First-principles data

tetragonal Mn4SeTe3 (P4mm, tetragonal) (-0.5% biaxial strain in the (001) plane) was studied in rev-vdW-DF2, where its largest spin moment on one atom equals 3.546 μB, its energy relative to the unstrained cell equals 0.256 meV/atom and its mean in-plane stress, positive in tension equals -0.261 GPa.
Within LAK, rhombohedral Cr4S3Se3 (R3, rhombohedral) is found to have a largest spin moment on one atom of 2.981 μB.
Within DFT-r2SCAN, Cs2VW3O12 (Cm) is found to have a largest spin moment on one atom of 0.940 μB.
monoclinic Ba3VAlO6 (C2/c, monoclinic) was studied in PBE+U, where its largest spin moment on one atom equals 1.860 μB.
monoclinic MnI2 (C2/m, monoclinic) (+3.6% uniaxial strain along [010]) was studied in DFT (LDA), where its largest spin moment on one atom equals 4.178 μB, its energy relative to the unstrained cell equals 5.846 meV/atom and its uniaxial stress, positive in tension equals 1.631 GPa. In experiments on unstrained MnI2 (CdI2 type, P-3m1), the ordered moment is 4.6 μB (for Mn, helimagnetic phase).
Within PBE+U, Sr4RhVO8 (P4/mmm) is found to have a largest spin moment on one atom of 0.900 μB.
A sheet of VS2 was studied in HSEsol, where its largest spin moment on one atom equals 1.135 μB.
cubic TmAu (Pm-3m, cubic) was studied in PBE+D3+U, where its largest spin moment on one atom equals 1.447 μB.
Within DFT (LDA), rhombohedral NaFeO2 (R-3m, rhombohedral) (spins alternating (10-11) planes) is found to have a largest spin moment on one atom of 0.943 μB and an energy relative to the ferromagnetic start of 44.97 meV per Fe atom. Measurements on NaFeO2 (β, Pna21) find an ordered moment of 4.2 μB (for Fe, 290 K).
Within DFT-r2SCAN, tetragonal Li2FeTe2 (P-4m2, tetragonal) (+1% biaxial strain in the (001) plane) (remark: not the ground state) is found to have a largest spin moment on one atom of 3.487 μB.
A sheet of NiIBr (+2% biaxial strain in its plane) was studied in DFT-PBE, where its largest spin moment on one atom equals 1.345 μB, its energy relative to the unstrained cell equals 5.847 meV/atom and its mean in-plane stress, positive in tension equals 1.034 N/m.
MnNbCl6 (P-31m) (on the lattice of MnNbBr6) was studied in DFT-PBE, where its largest spin moment on one atom equals 4.582 μB.
Within DFT-r2SCAN, orthorhombic K2NiAlF7 (Imma, orthorhombic) is found to have a largest spin moment on one atom of 1.780 μB.
Within HSE03, trigonal Mn2TeSe (P3m1, trigonal) (spins ferromagnetic) is found to have a largest spin moment on one atom of 4.531 μB.
Within DFT-r2SCAN, monoclinic Rb2Ti3CrO9 (C2/m, monoclinic) is found to have a largest spin moment on one atom of 2.020 μB.
Within PBE+U, orthorhombic Hf2ZrVO8 (Pmm2, orthorhombic) (on the lattice of Hf2ZrNbO8) is found to have a largest spin moment on one atom of 1.086 μB.
rutile NiF2 (P42/mnm, tetragonal) was studied in PBEsol+U, where its largest spin moment on one atom equals 1.793 μB. Experimentally, NiF2 (P42/mnm) has an ordered moment of 2 μB (rutile, for Ni).
monoclinic Sr2MnP2O8 (C2/m, monoclinic) was studied in DFT-r2SCAN, where its largest spin moment on one atom equals 4.540 μB.
Within DFT-HSE06, hexagonal LaPrCl6 (P-6, hexagonal) is found to have a largest spin moment on one atom of 1.905 μB.
A 2D form of CrAsS4 (+0.75% biaxial strain in its plane) was studied in DFT-r2SCAN (remark: not the ground state), where its largest spin moment on one atom equals 2.988 μB, its energy relative to the unstrained cell equals 0.798 meV/atom and its mean in-plane stress, positive in tension equals 0.555 N/m.
Within DFT-r2SCAN, tetragonal NaSbV2O6 (P4mm, tetragonal) is found to have a largest spin moment on one atom of 1.020 μB.
Within DFT-PBE, InTiF4 (P-43m) is found to have a largest spin moment on one atom of 0.898 μB.
Within DFT-r2SCAN, trigonal Ag2NiO2F (P-3m1, trigonal) is found to have a largest spin moment on one atom of 1.200 μB.
Within PBE+U, orthorhombic Cu5FeO4 (Aea2, orthorhombic) is found to have a largest spin moment on one atom of 4.120 μB.